Ti_Si near the SiO2/Si3N4 interface, site with 1 N and 3 O neighbors in amorphous SiO2, 1.1 Å away from interface 2
functional: HSE06
remark: one site in one model; this method missed its lab check
E − E_V of amorphous Si3N4 for the vertical 0 → -1 transition: 3.91 eV
energy gained by relaxing the defect in charge state -1 from the geometry of charge state 0: 1.11 eV
E − E_V of amorphous Si3N4 for the vertical -1 → 0 transition: 1.71 eV
energy gained by relaxing the defect in charge state 0 from the geometry of charge state -1: 1.08 eV
offset ΔQ of the potential energy minima in the configuration coordinate diagram, 0/-1: 2.1 amu^½ Å